DFT results

| Compound | Space group | System | Method | Remark | Result |
|---|---|---|---|---|---|
| YPdZn | P-62m | (10-10) surface, 12.5 Å film | HSE06 | - | electronic density of states near the Fermi level (within about 0.2 eV) 0.651 states/eV per atom |
| WMoS₂Te₂ | #10 | freestanding sheet, 3 layers | rVV10 | - | calculated E_gap 0.24 eV |
| Sb5Se8 | F-43m | Te substituting for Se (3-fold site), 1 in 32 | optB86b-vdW | doubtful: the cells may differ in a second way, such as a distortion that only some of them made, so their differences needn't come from the stated change | electronic density of states near the Fermi level (within about 0.4 eV) 0.239 states/eV per atom |
| Zr₃Co₂In₃ | #157 | neutral Co monovacancy (V_Co), 24-atom cell, from the pure elements | PET-OMat-S (machine-learned potential) | - | E_form 1.03 eV |
| K₂AgVS₄ (010) | #70 | 16.1 Å film | HISS | - | EA 3.57 eV |
| Sc₂W₂C₃ (001) | #12 | 10.3 Å film | PET-OMAD-S (machine-learned potential) | - | surface formation energy 2.13 J m-2 |
| Ru₂CuAl₃ (100) | #51 | 10.4 Å film | HSE12s | doubtful: it includes the strain energy of another functional's geometry | surface formation energy 2.22 J m-2 |
| Na₂PdCl₆ | #148 | freestanding sheet, 2 layers | r2SCAN+D3(BJ) | - | cleavage energy 0.25 J m-2 |
| CaRh₂Ge₂ (100) | #129 | 4.2 Å film | LDA | - | calculated E_gap 0.00 eV |
| Ag₂GeSeTe₂ | #8 | Pb-on-Ge substitution (Pb_Ge), 1 in 6 | r2SCAN0 | - | calculated largest spacing between adjacent energy levels near the Fermi level 1.258 eV; calculated E_gap (HOMO-LUMO) 1.258 eV |
| CdPbAsP | #9 | - | r²SCAN | - | atomic volume 28.5 Å³ per atom |
| Sr2NiCuAs2 | P-6m2 | neutral Cu-on-As antisite (next to 3 Ni), 24-atom cell, from the pure elements | MS2 | doubtful: it includes the strain energy of another functional's geometry | E_form 3.23 eV |